DFT results

We ran PBE0-D3(BJ)//ωB97X-D3(BJ) on the PBr2⁺ + Br + 2e⁻ channel in electron ionization of gaseous PBr3 (remark: not checked against measurements) and found that its reaction threshold energy from thermochemistry at 0 K is 11.06 eV. We ran ωB97M-V//ωB97X-D3(BJ) on the gas-phase electron-impact dissociative ionization ReH + e⁻ → Re⁺ + H + 2e⁻ (remark: not checked against measurements) and found that its reaction threshold energy from thermochemistry at 0 K is 10.06 eV. When the formation of the H2O⁺/GeCl2⁻ ion pair in electron collisions with free GeCl2(OH2) molecules is calculated with CCSD(T)//ωB97X-D3(BJ) (remark: not checked against measurements), the reaction threshold energy from thermochemistry at 0 K is 11.60 eV. We ran PBE0-D3(BJ)//ωB97X-D3(BJ) on the gas-phase ion-pair dissociation e⁻ + BFI2 → BI2⁺ + F⁻ + e⁻ (remark: not checked against measurements) and found that its reaction threshold energy from thermochemistry at 0 K is 10.39 eV. We ran CCSD(T)//ωB97X-D3(BJ) on the gas-phase dissociative ionization e⁻ + Mg(vinyl)Cl → Mg(vinyl)⁺ + Cl + 2 e⁻ (remark: not checked against measurements) and found that its reaction threshold energy from thermochemistry at 0 K is 11.59 eV. We ran B2GP-PLYP-D3(BJ)//ωB97X-D3(BJ) on the gas-phase dissociative electron attachment e⁻ + hfac → CF3C(O)CHCO⁻ + CF3 (parent molecule: the neutral radical of the hexafluoroacetylacetonato ligand) (remark: not checked against measurements) and found that its reaction threshold energy from thermochemistry at 0 K is -0.48 eV. When the gas-phase ion-pair formation e⁻ + Cu(OH)(Me-amd) → Cu(Me-amd)⁺ + OH⁻ + e⁻ (Me-amd: N,N'-dimethylacetamidinato) is calculated with PBE0-D3(BJ)//ωB97X-D3(BJ) (remark: not checked against measurements), the reaction threshold energy from thermochemistry at 0 K is 8.40 eV. When the gas-phase ion-pair formation e⁻ + SnCl3(dmae) → SnCl3⁻ + dmae⁺ (rearranged) + e⁻ (dmae: 2-dimethylaminoethoxo) is calculated with ωB97M-V//ωB97X-D3(BJ) (remark: not checked against measurements), the reaction threshold energy from thermochemistry at 0 K is 4.48 eV. When the reaction Mo(CO)(PF3)(g) + e⁻ → Mo(CO)⁺(g) + PF3⁻(g) + e⁻ is calculated with PBE0-D3(BJ)//ωB97X-D3(BJ) (remark: not checked against measurements; a ground state's spin is unsure), the reaction threshold energy from thermochemistry at 0 K is 8.23 eV. We ran PBE0-D3(BJ)//ωB97X-D3(BJ) on the gas-phase dissociative electron attachment e⁻ + Rh(C5Me5) → Rh⁻ + C5Me5 (remark: not checked against measurements; an atom's spin-orbit lowering may be too small) and found that its reaction threshold energy from thermochemistry at 0 K is 1.91 eV. We ran PBE0-D3(BJ)//ωB97X-D3(BJ) on the gas-phase dissociative ionization e⁻ + Sr(C5Me5)2 → Sr(C5Me5)⁺ + C5Me5 + 2 e⁻ (remark: not checked against measurements) and found that its reaction threshold energy from thermochemistry at 0 K is 7.88 eV. When the gas-phase dissociative ionization e⁻ + Sc(SiH3)3 → Sc(SiH3)2 + SiH3⁺ + 2 e⁻ is calculated with CCSD(T)//ωB97X-D3(BJ) (remark: not checked against measurements), the reaction threshold energy from thermochemistry at 0 K is 10.50 eV. When the gas-phase electron-impact dissociative ionization CF3CH2I + e⁻ → H⁺ + CF3CHI + 2e⁻ (parent molecule: 1,1,1-trifluoro-2-iodoethane) is calculated with CCSD(T)//ωB97X-D3(BJ), the reaction threshold energy from thermochemistry at 0 K is 17.87 eV. We ran PBE0-D3(BJ)//ωB97X-D3(BJ) on the EI fragmentation MoCl5(AsH3) + e⁻ → [AsH3]⁺ + MoCl5 + 2e⁻ (gas phase) (remark: not checked against measurements) and found that its reaction threshold energy from thermochemistry at 0 K is 10.18 eV. We ran r²SCAN-D4//ωB97X-D3(BJ) on electron-impact dissociative attachment of WFCl4 gas forming WCl4 and F⁻ (remark: not checked against measurements) and found that its reaction threshold energy from thermochemistry at 0 K is 1.21 eV. When the gas-phase dissociative ionization e⁻ + SnH2(py) → SnH(py)⁺ + H + 2 e⁻ (py: pyridine) is calculated with B2GP-PLYP-D3(BJ)//ωB97X-D3(BJ) (remark: not checked against measurements), the reaction threshold energy from thermochemistry at 0 K is 8.22 eV.